V_O–S complex near the a-HfO2/a-In2O3 interface, 0.6 Å from interface 1 on the amorphous In2O3 side by HSE06 hybrid DFT (remark: one site in one model; not checked against measurements) => binding energy of S relative to a free S atom (positive if bound), charge state 0 before and after binding 3.22 eV
cubic BAs, B monovacancy, N↑ − N↓ equivalent to 1 μB at q = -2 and 0 μB at q = -3 by r2SCAN meta-GGA (remark: such energies were too low in their lab check) => vertical defect-to-conduction-band transition energy, initial charge -3 0.15 eV, vertical emission energy for radiative capture of a hole by the defect in charge state -3 1.22 eV
O atom transfer from adsorbed WO2I to the Si-terminated (112) surface of tetragonal WSi2, leaving WOI* by harmonic transition-state theory on RPBE//rev-vdW-DF2 (remark: the saddle has no imaginary mode on a rigid slab) => base-10 logarithm of the forward reaction rate constant in s⁻¹ at 200 °C -1.0, base-10 logarithm of the forward reaction rate constant in s⁻¹ at 300 °C 1.4, base-10 logarithm of the forward reaction rate constant in s⁻¹ at 400 °C 3.1
Ti(CH3NCH2)(N(CH3)2)2Cp adsorbed on Si-terminated TiSi(210) (axes b < c < a) by optB88-vdW//rev-vdW-DF2 (remark: the same calculation in rev-vdW-DF2 missed its lab check; some starts fell apart, so it may be short-lived) => formation energy ΔEf with respect to solid titanium and gaseous CH4, NH3 and H2 8.22 eV